Calculations on CaHgZn$_{2}$S$_{4}$ [I$\bar{4}$2m] with G0W0@HSE06 yield a least direct gap by G0W0 from HSE06 of 3.18 eV and an excess of the least direct gap over the band gap by G0W0 from HSE06 of 0.00 eV. With G0W0@HSE06, we obtain for In$_{5}$P$_{3}$S$_{3}$ [Pmm2] a least direct gap by G0W0 from HSE06 of 2.05 eV and an excess of the least direct gap over the band gap by G0W0 from HSE06 of 0.00 eV. With G0W0@HSE06, we obtain for CaWO4 [P2/c] a least direct gap by G0W0 from HSE06 of 6.15 eV and an excess of the least direct gap over the band gap by G0W0 from HSE06 of 0.14 eV. Calculations on Ba3PbCl4F4 [P4mm] with G0W0@HSE06 yield a least direct gap by G0W0 from HSE06 of 7.14 eV and an excess of the least direct gap over the band gap by G0W0 from HSE06 of 0.03 eV. With G0W0@HSE06, we obtain for GaAlSb$_{2}$ [P$\bar{4}$m2] a least direct gap by G0W0 from HSE06 of 1.53 eV and an excess of the least direct gap over the band gap by G0W0 from HSE06 of 0.17 eV. With G0W0@HSE06, we obtain for Al$_{2}$SbAs [P$\bar{4}$m2] a least direct gap by G0W0 from HSE06 of 1.73 eV and an excess of the least direct gap over the band gap by G0W0 from HSE06 of 0.00 eV. With G0W0@HSE06, we obtain for Mg2ZnS3 [Cc] a least direct gap by G0W0 from HSE06 of 5.10 eV and an excess of the least direct gap over the band gap by G0W0 from HSE06 of 0.00 eV. Calculations on Cd$_{2}$Ga$_{2}$Se$_{5}$ [P2$_{1}$] with G0W0@HSE06 yield a least direct gap by G0W0 from HSE06 of 2.70 eV and an excess of the least direct gap over the band gap by G0W0 from HSE06 of 0.00 eV. Calculations on ZnInAsSe [R3m] with G0W0@HSE06 yield a least direct gap by G0W0 from HSE06 of 1.39 eV and an excess of the least direct gap over the band gap by G0W0 from HSE06 of 0.00 eV. Calculations on ZnBeTe2 [P-4m2] with G0W0@HSE06 yield a least direct gap by G0W0 from HSE06 of 3.36 eV and an excess of the least direct gap over the band gap by G0W0 from HSE06 of 0.23 eV. Calculations on Ba$_{4}$BiInO$_{8}$ [Cmmm] with G0W0@HSE06 yield a least direct gap by G0W0 from HSE06 of 3.64 eV and an excess of the least direct gap over the band gap by G0W0 from HSE06 of 0.35 eV. Experiment gives GaAs (F-43m) a band gap of 1.42 eV (298 K, direct). With G0W0@HSE06, we obtain for WZ gallium(III) arsenide a least direct gap by G0W0 from HSE06 of 1.64 eV and an excess of the least direct gap over the band gap by G0W0 from HSE06 of 0.00 eV.